Computed values

crystal	case	method	result
[Ta(C3H2O4)(OH)3(H2O)] species in an aqueous medium	distorted octahedral, singlet, ligand bound by 2 carboxyl O; ligand, in any protonation state: malonate	ωB97M-V/SMD//B3LYP-D4 with no outer waters	Wiberg bond order, Ta–carboxyl O (minimum) 0.57; largest Wiberg bond index between Ta and a carboxyl O of the ligand 0.59; min. Ta–O(hydroxo) Wiberg bond order (WBO) 0.97; highest WBI among the Ta–OH bonds 0.99; Ta–OH₂ bond order (Wiberg) 0.29
[Ta(C4H5NO4)(OH)3] species in an aqueous medium	distorted octahedral, singlet, ligand bound by 1 amine N and 2 carboxyl O; ligand, in any protonation state: L-aspartate	ωB97M-V/SMD//B3LYP-D4 with no outer waters	Wiberg bond order, Ta–carboxyl O (minimum) 0.51; largest Wiberg bond index between Ta and a carboxyl O of the ligand 0.57; Ta–N(amino) WBI 0.38; min. Ta–O(hydroxo) Wiberg bond order (WBO) 0.96; highest WBI among the Ta–OH bonds 1.01
[Ta(C7H3NO4)(OH)3(H2O)] species in an aqueous medium	pentagonal bipyramidal, singlet, ligand bound by 2 carboxyl O and 1 ring N; ligand, in any protonation state: dipicolinate	ωB97M-V/SMD//B3LYP-D4 with no outer waters	Wiberg bond order, Ta–carboxyl O (minimum) 0.44; largest Wiberg bond index between Ta and a carboxyl O of the ligand 0.54; Ta–ligand Wiberg bond order (ring N donor) 0.42; min. Ta–O(hydroxo) Wiberg bond order (WBO) 0.87; highest WBI among the Ta–OH bonds 0.91; Ta–OH₂ bond order (Wiberg) 0.36